Calculated properties

[DFT-r2SCAN] amorphous InGaZnO4 of low density (5.53 g/cm³), O atom (bonded to 1 In, 1 Ga and 1 Zn; 3.57 Å from the defect) at an O vacancy holding two H (charge 0; as two H on metals; the missing O was bonded to 2 In and 2 Zn; nearest metals In at 2.0 Å, Zn at 2.2 Å, In at 2.3 Å, Zn at 2.5 Å and Zn at 3.5 Å) (remark: not checked against measurements; a learned potential made the glass; with the core hole its sign may differ): ΔEB(O 1s, initial state) with respect to the pristine-film O average = -0.43 eV, ΔEB(O 1s, initial state) with respect to the same site in the defect-free cell = -0.03 eV